formula; symmetry; case; theory; result
rhombohedral Zr2InN; R-3m; -; DFT-PBEsol; volume 17.0 Å³/atom
cubic ZrNbV4; F-43m; +0.5% uniaxial strain along [111]; PET-OMAD-S (machine-learned potential); lowest optical phonon at the zone centre (negative if imaginary) 131.5 cm⁻¹
monoclinic Ga5P3As2; Cm; at 2 GPa; GFN1-xTB (tight binding); volume 22.3 Å³/atom
orthorhombic MgCdO2; Pmmn; -; MS-B86bl; hole mass (harmonic mean over directions) 1.265 m_e
NaB2NbO6; R-3; -; DFT-PBEsol; formation energy -2.50 eV/atom
RbLiBr2; R-3m; -; GW (G0W0 from r²SCAN); calculated smallest direct gap 6.749 eV
tetragonal AuCu5Al2; I4/mmm; -; DFT-PBEsol; bulk modulus 154 GPa
SrMgPO4F; C2/c; on the lattice of CaMgPO4F; DFT-r2SCAN; "mean distance to the nearest neighbour 1.713 Å; mean distance from the Sr site to its 7 nearest neighbours 2.495 Å"